{"formula": "regular Al-O bond near the interface of Al2O3-covered Ge(001)", "case": "0.9 Å into the amorphous Al2O3 from interface 1, the upper (001) face of Ge against Al2O3, total charge 0, reaction: Al-O + HF → Al-F + H-O", "xc": "RPBE", "remark": "one path at one site in one model; not checked against measurements", "energy of the initial state relative to the neutral site alone and HF in the gas [eV]": 0.09}